First-principles data

Al3In3PAs5 (space group P1)
functional: PET-OMAD-S+D3(BJ) (machine-learned potential)
cell volume per atom: 24.2 Å3/atom